Simulation summary

a-InGaZnO₄ obtained at a quenching rate of 3 K ps⁻¹, O atom (bonded to 1 In and 2 Ga; 3.18 Å from the defect) at an O vacancy (charge 0; the missing O was bonded to 3 In; nearest metals In at 1.7 Å, In at 2.1 Å, In at 2.4 Å, Ga at 2.9 Å and Ga at 3.5 Å) | LAK on r²SCAN geometries (remark: such values missed their lab check; a learned potential made the glass) | ¹⁷O quadrupolar coupling constant C_Q: 4.52 MHz